beta-Si₃N₄, N-on-Si antisite defect, charge +2, spin 1/2, about Cs symmetry, nucleus: N with 3 Si at 1.72 to 1.76 Å, 2.77 Å from the atom with the most spin, mean of 2 alike by r2SCAN on HSE06 geometries (remark: in a test radical the isotropic part was over 25% off the all-electron value) → isotropic ¹⁴N hyperfine coupling a 8.34 MHz, axial ¹⁴N hyperfine coupling b (A∥ = a + 2b) 4.23 MHz